{"compound": "VAl₃C₃", "space_group": "R3m, #160", "method": "DFT (PBEsol)", "formation energy from the elements [eV per atom]": 0.03}
{"compound": "CuTiSbS₄", "space_group": "I4̄2d, #122", "method": "r²SCAN+rVV10", "formation energy from the elements [eV per atom]": -0.82}
{"compound": "Sr3RuO5", "space_group": "C2/c", "method": "DFT (r2SCAN)", "formation energy from the elements [eV per atom]": -2.47}
{"compound": "GeMoO5", "space_group": "P-1", "method": "r²SCAN+rVV10", "formation energy from the elements [eV per atom]": -1.95}
{"compound": "Zn₂Al₂O₅", "space_group": "P2₁, #4", "method": "DFT (r2SCAN)", "formation energy from the elements [eV per atom]": -2.56}
{"compound": "Ta₂Mn₃Fe", "space_group": "P6₃/mmc, #194", "method": "DFT (r2SCAN)", "formation energy from the elements [eV per atom]": -0.08}
{"compound": "TiTa₃S₆", "space_group": "P6₃22, #182", "method": "r²SCAN+rVV10", "formation energy from the elements [eV per atom]": -1.43}
{"compound": "Si3S4", "space_group": "P212121", "method": "r²SCAN+rVV10", "formation energy from the elements [eV per atom]": -0.61}